Calculated properties

HSE06 hybrid DFT gives a Tc atom occupying a Hf lattice site in baddeleyite-type hafnium oxide (charge +1, spin 1, about C1 symmetry, nucleus: Tc with 7 O at 1.93 to 2.15 Å, part of the defect and with the most spin) (remark: transition-metal guests' couplings missed their lab check; the orbital term is left out, and may be large) a ⁹⁹Tc Fermi contact coupling of -334 MHz and a technetium-99 anisotropic hyperfine coupling b (A∥ = a + 2b) of 39.2 MHz.

r2SCAN on HSE06 geometries predicts that a Tc atom occupying a Si lattice site in beta-silicon nitride [P6_3/m, hexagonal] (charge 0, spin 1/2, about Cs symmetry, nucleus: Tc with 4 N at 1.87 to 2.02 Å, part of the defect and with the most spin) (remark: transition-metal guests' couplings missed their lab check; the orbital term is left out, and may be large) has a ⁹⁹Tc Fermi contact coupling of -303 MHz and a technetium-99 anisotropic hyperfine coupling b (A∥ = a + 2b) of -115 MHz.